Calculated properties

Compound	Symmetry	System	Theory	Remark	Result
CHCCHCHC* → CHCHC* + CHC* on the N-terminated ε-TaN(10-11) surface	-	-	rev-vdW-DF2	the barrier may be far too high, as the path may not begin at the reactant's lowest pose	C···C distance in the TS, breaking bond 1.93 angstrom; modulus of the imaginary harmonic frequency of the transition structure on a rigid slab 286 cm^-1; q_Bader(ads) at the TS -2.03 e; ΔE_ZPE‡ for the forward reaction -0.03 eV
the gas-phase reaction SiI4 + H2O → SiI3(OH) + HI	-	-	transition-state theory on r2SCAN-D4//PBE0-D3(BJ)	not checked against measurements; the barrier from the reactants' complex may be much higher	base-10 logarithm of the per-molecule reaction rate in s⁻¹ at 200 °C and p(co-reactant) = 100 Pa -4.7; base-10 logarithm of the per-molecule reaction rate in s⁻¹ at 300 °C and p(co-reactant) = 100 Pa -3.3; base-10 logarithm of the per-molecule reaction rate in s⁻¹ at 400 °C and p(co-reactant) = 100 Pa -2.4
layered hexagonal (held flat) Al0.83Sc0.17N with Lu on 4.17% of the cation sites	-	stress-free, one quasi-random Al38Sc8Lu2N48 cell	r2SCAN+rVV10	not checked against measurements	relative energy with respect to the wurtzite phase 149.5 meV per formula unit
near-interfacial H_i defect in an a-HfO2/a-InGaZnO4 stack	-	0.5 Å from interface 1 in a-HfO2, bonded to 1 O for q = +1 and to 1 In + 1 Zn for q = -1	r2SCAN	one site in one model; one charge is only metastable; the same calculation in HSE06 missed its lab check	defect level (+1/-1) above EV of a-InGaZnO4 2.90 eV
the gas-phase reaction PH2Me → PH + CH4	-	-	transition-state theory on PBE0-D3(BJ)	not checked against measurements; the products need a change of spin	log10 of the high-pressure-limit rate constant in s⁻¹ at 200 °C -15.2; log10 of the high-pressure-limit rate constant in s⁻¹ at 300 °C -10.0; log10 of the high-pressure-limit rate constant in s⁻¹ at 400 °C -6.4
cation-codoped polar orthorhombic HfO2 containing In (12.5% of cation sites) and Nb (12.5% of cation sites)	-	relaxed lattice parameters and positions (zero stress), one Hf24In4Nb4O64 SQS, no configurational averaging	r2SCAN	-	orientationally averaged static dielectric constant, clamped cell 23.9; εaa(0) at fixed strain, a being the long axis 20.7; clamped static relative permittivity along b 26.0; static dielectric constant along the polar c axis at fixed strain 25.0
amorphous HfO2 with 6.7 OH per nm²	-	reaction O-H* + HfCl4 → O-HfCl3* + HCl at a full inhibitor layer of trimethoxy(phenyl)silane (bound by SiPh(OMe)3 + H* → SiC8H11O2* + CH4O; 2.5 per nm²), 1.19 nm² cell, gas at 10 Pa	transition-state theory on HSE06-D3(BJ)//r2SCAN+rVV10	not checked against measurements; an unconfirmed saddle; one patch of a glass that a learned potential made; other bonds change too; with estimated vibrations	kB T² d ln k/dT for the reaction from the adsorbed state at 250 °C 1.34 eV; log10(k/s⁻¹) from the adsorbed state at 250 °C 0.2; log10(k_rev/s⁻¹) at 250 °C 8.6; log10 of the fraction of impinging molecules that react at 250 °C -8.8
aqueous oxidation of the Ge-Ge bond of GeH2(GeH3)-GeH3 (a cluster model of germanium) by H2O2 with HF	-	3 additional explicit water molecules, 1 M preassociated etchant, single-step oxidation	B3LYP-D4/C-PCM	this method missed its lab check; B3LYP-D4 and ωB97M-V disagree, so the saddle may be misplaced; ωB97M-V's barriers for Ge and SiGe are far above those from measured etch rates	ΔG(lower → upper point) at T = 25 °C using the barrier-determining pair from ωB97M-V 137.2 kJ/mol
0.781 at.% Al-substituted Si (Fd-3m, impurity density 3.9×10²⁰ cm⁻³)	-	regularly spaced neutral dopants, constrained to the pristine r2SCAN cell, no SO coupling	LAK on r2SCAN geometries	not checked against measurements	E_VBM − EF 0.154 eV; conduction band minimum relative to the Fermi level 1.229 eV
acac-release step SiH2OC(CH3)(CHC(CH3)(O))* ⟶ acac* + SiH2* at the Ir(211) surface	-	acac: acetylacetonate	harmonic transition-state theory on r2SCAN+rVV10//rev-vdW-DF2	the same calculation in rev-vdW-DF2 missed its lab check on barriers; a pose with a barely broken bond is lower; the saddle has no imaginary mode on a rigid slab; the barrier may be too low, as DFT didn't follow the whole path	log₁₀ of the forward rate constant kf (s⁻¹) at 200 °C 6.0; log₁₀ of the forward rate constant kf (s⁻¹) at 300 °C 7.2; log₁₀ of the forward rate constant kf (s⁻¹) at 400 °C 8.0
Sn(NMe2)4 adsorbed on fluorinated wurtzite ZnO(10-10), with 11.9 F per nm²	-	intact molecule, surface coverage 0.75 nm^-2	rev-vdW-DF2//r2SCAN+rVV10	not checked against measurements; the surface is metastable, as it has a lower form; a bond of the surface opens	Ead (negative values indicate attraction to the surface) -2.31 eV
the reaction SiH3Cl* → SiH3* + Cl* on Si-terminated ZrSi2(021) (axes c < a < b)	-	-	harmonic transition-state theory on rev-vdW-DF2	this method missed its lab check on barriers; DFT didn't follow the whole path	log₁₀ of the forward rate constant kf (s⁻¹) at 200 °C 10.7; log₁₀ of the forward rate constant kf (s⁻¹) at 300 °C 10.9; log₁₀ of the forward rate constant kf (s⁻¹) at 400 °C 11.1; log10(k_rev/s⁻¹) at 300 °C, per site at unit coverages -2.0; log10 of the reaction probability per gas-surface collision at 300 °C -0.9
orthorhombic IrMo2B2	Pnnm	r²SCAN meta-GGA geometry, axes labelled b, a, c from longest to shortest	LAK	-	ballistic conductance per unit area across the (001) plane 0.473 ×10¹⁵ S/m²; ballistic conductance per unit area across the (100) plane 0.423 ×10¹⁵ S/m²; ballistic conductance per unit area across the (010) plane 0.574 ×10¹⁵ S/m²; ballistic conductance per unit area across the (110) plane 0.513 ×10¹⁵ S/m²; ballistic conductance per unit area across the (101) plane 0.465 ×10¹⁵ S/m²; ballistic conductance per unit area across the (011) plane 0.492 ×10¹⁵ S/m²
β-Si3N4	P63/m	complex formed by a magnesium-on-silicon substitution and an oxygen-on-nitrogen substitution, charge 0, spin 1/2, on the N site with 3 Si at a mean 1.74 Å, about C1 symmetry, nucleus: N with 3 Si at 1.74 to 1.77 Å, 2.85 Å from the atom with the most spin	HSE06	-	p-projected spin magnetization within the atom's PAW sphere 0.067 electrons
gaseous Mo(C6H6)(CO)3	-	name: (benzene)tricarbonylmolybdenum	r2SCAN-D4//ωB97X-D3(BJ)	not checked against measurements	ionization energy without geometry relaxation 7.65 eV; IE_ad 7.35 eV; adiabatic electron affinity 0.60 eV; E(neutral) − E(anion) at the anion's equilibrium geometry 1.12 eV
short-circuited metal-insulator-metal stack (metal: Ni(111), insulator: wurtzite Al0.75Sc0.25N(0001))	-	sharp-interface monodomain model, 8 cation planes, ordered supercell with zigzag minority-cation chains, Ni (fcc, Fm-3m) strained to the film's in-plane cell	PBEsol on r2SCAN+rVV10 geometries	not checked against measurements	out-of-plane electric field in the film (negative when opposite to the polarization) 1.6 MV/cm